| Crystal | Space group | System | Method | Cleavage energy E_cl [J m-2] |
|---|---|---|---|---|
| Ta2CrSe6 | C2/m | atomically thin sheet, number of layers: 2 | rVV10 | 0.4 |
| CuAsO2 | P-1 | atomically thin sheet, 1L | rVV10 | 0.4 |
| PbMn2Br6 | C2/m | atomically thin sheet, 1L | DFT (LDA) | 0.1 |
| SnPS3 | R-3 | sheet, 2 layers | r2SCAN+rVV10 | 0.2 |
| ScPoBr | Pmmn | sheet, 2 layers | PET-MAD-S 1.6+D3(BJ) (machine-learned potential) | 0.2 |
| ScBr3 | R-3 | atomically thin sheet, 1L | r2SCAN+D3(BJ) | 0.2 |
| ordered PtS0.5Se1.5 | Pm | atomically thin sheet, 1L | r2SCAN+D3(BJ) | 0.4 |
| SnMoSe4 | Cm | atomically thin sheet, 1L | r2SCAN+rVV10 | 0.4 |